Simulation summary

1. ordered Sn0.5Ge0.5O2(001) surface (P-421m, tetragonal), film 12.2 angstroms in thickness: GGA-PBE (remark: doubtful: it includes the strain energy of another functional's geometry) surface formation energy 2.07 J/m²
2. K3Na2Cl5 (Immm), (100) surface, 4.2 Å film: PET-OMat-S+D3(BJ) (machine-learned potential) surface formation energy 0.32 J/m²
3. osmium platinum oxide OsPtO4 (Cmmm, orthorhombic), (010) surface, film 12.9 angstroms in thickness: GGA-PBE surface formation energy 0.80 J/m²
4. Hf2CN(10-10) surface (P-3m1, trigonal), film 11.0 angstroms in thickness: DFT-LDA (remark: doubtful: it includes the strain energy of another functional's geometry) surface formation energy 3.08 J/m²
5. hafnium tin oxide HfSnO4 (Cmmm, orthorhombic), (100) surface, film 13.6 angstroms in thickness: GGA-PBE (remark: doubtful: it includes the strain energy of another functional's geometry) surface formation energy 0.87 J/m²
6. vanadium niobium tantalum carbide V2NbTa2C5 (Immm, orthorhombic), (001) surface, film 7.7 angstroms in thickness: GGA-PBEsol surface formation energy 3.80 J/m²
7. Hf4ZnSn (C2/m), (010) surface, 3.6 Å film: GGA-PBEsol surface formation energy 1.92 J/m²
8. PdPTe(010) surface (Cm, monoclinic), film 9.1 angstroms in thickness: GGA-PBEsol (remark: doubtful: it includes the strain energy of another functional's geometry) surface formation energy 0.78 J/m²
9. VPtNi (Pmmm), (110) surface, 6.4 Å film: GGA-PBE (remark: doubtful: it includes the strain energy of another functional's geometry) surface formation energy 2.17 J/m²
10. intermetallic Zr2PtNi(010) surface (Amm2, orthorhombic), film 10.1 angstroms in thickness: GGA-PBEsol surface formation energy 2.04 J/m²
11. ordered Ga0.5Al0.5As(11-20) surface (P3m1, trigonal), film 4.0 angstroms in thickness: GGA-PBE (remark: doubtful: it includes the strain energy of another functional's geometry) surface formation energy 0.48 J/m²
12. CsCl-type CoGa(110) surface, film 10.2 angstroms in thickness: GGA-PBE surface formation energy 1.40 J/m²
13. potassium (K) (Im-3m, cubic), (110) surface, film 18.7 angstroms in thickness: r2SCAN meta-GGA (remark: doubtful: it includes the strain energy of another functional's geometry) surface formation energy 0.11 J/m² [expt.: K (Im-3m): mean surface energy = 0.12 J/m²]
14. intermetallic MoAl12(001) surface (Im-3, cubic), film 11.3 angstroms in thickness: optB88-vdW (remark: doubtful: it includes the strain energy of another functional's geometry) surface formation energy 1.18 J/m²
15. FeB-type MnB (Pnma), (001) surface, 4.1 Å film: GGA-PBEsol (remark: doubtful) surface formation energy 3.46 J/m²
16. PdAl2 (Fm-3m), (311) surface, 8.9 Å film: r2SCAN meta-GGA surface formation energy 1.70 J/m²